DFT results

the reaction CH3NCH2* → CH3NCH* + H* on Mo/N-terminated β-Mo2N(001)
functional: rev-vdW-DF2
remark: not checked against measurements
surface reaction energy ΔE, each adsorbate in its own cell: -0.07 eV

PSG with a cation fraction P/(P + Si) of 1/9 (model Si₃₂P₄O₇₄), reaction Si-O + HF → Si-F + H-O of one molecule with one Si-O bond, single 1.62 Å bond picked for low TS energy, attacked Si 4-fold coordinated by O, leaving O 2-fold coordinated by Si, bond angle at that O 132°
functional: PBE0-D3(BJ) on r2SCAN+rVV10 geometries
remark: the same calculation in r2SCAN+rVV10 missed its lab check on reaction energies; the glass is a bond-switching model
ΔrE relative to the infinitely separated molecule and glass, negative if exoergic: -0.45 eV

boron nitride (BN) (F4̄3m, no. 216), Mo(B) defect, under the most favourable growth conditions for the dopant, Δμ_Mo = 0 eV and Δμ_B = -1.54 eV relative to the elemental phases
functional: r2SCAN with HSE06 band edges
remark: not converged with the cell's size; not checked against measurements
charge-state +1 formation energy (EF at the VB maximum): 5.97 eV
charge-state 0 formation energy (EF at the VB maximum): 9.99 eV
charge-state -1 formation energy (EF at the VB maximum): 15.46 eV
charge-state -2 formation energy (EF at the VB maximum): 22.25 eV
defect formation energy with EF halfway between the VBM and CBM: 8.87 eV

SeO₂(OH)⁺ + OH⁻ channel in the electron-impact ion-pair dissociation of gas-phase SeO₂(OH)₂
functional: r2SCAN-D4//ωB97X-D3(BJ)
remark: not checked against measurements
0 K thermochemical limit for the reaction: 11.33 eV